## (211)-oriented L21 Co2SiV surface
DFT-r2SCAN results
surface energy: 2.58 J/m²

## (111)-oriented NiTlTm4 surface in F-43m, no spin
DFT-r2SCAN results
surface energy: 1.11 J/m²

## (110)-oriented Cs2Se4Si surface in C2/m
DFT-r2SCAN results
surface energy: 0.15 J/m²

## (11-20)-oriented Mg3O6W surface in R-3
r2SCAN+U results
surface energy: 1.14 J/m²

## (20-1)-oriented PbS4Tl2Zr surface in C2/c
DFT-r2SCAN results
surface energy: 0.28 J/m²

## (001)-oriented tetragonal DyNbO4 surface
DFT-r2SCAN results
surface energy: 1.03 J/m²

## RaVSe3 in Cmc21, (021) surface
DFT-r2SCAN results
remark: may be polar
surface energy: 0.35 J/m²

## (21-30)-oriented Cu2GaHf surface in P6_3/mmc
DFT-r2SCAN results
surface energy: 2.02 J/m²

## (100)-oriented ScTbTe surface in P4/nmm
r2SCAN+rVV10 results
surface energy: 1.11 J/m²

## (100)-oriented ordered Cd0.5Zn0.5Te surface in I-42d
r2SCAN+rVV10 results
surface energy: 0.50 J/m²

## (11-22)-oriented BCo3GdZn surface in P6/mmm
DFT-r2SCAN results
surface energy: 1.92 J/m²

## CoRhAs in Pnma, (210) surface
DFT-r2SCAN results
surface energy: 1.13 J/m²

## (101)-oriented MgSiSr surface in Pnma
DFT-r2SCAN results
surface energy: 0.72 J/m²

## (2-1-11)-oriented GeSiTa surface in P3_212
DFT-r2SCAN results
surface energy: 1.76 J/m²

## (10-10)-oriented λ-Fe2Mo surface
DFT-r2SCAN results
surface energy: 2.67 J/m²

## (111)-oriented CFe3V3 surface in Fd-3m
DFT-r2SCAN results
surface energy: 2.43 J/m²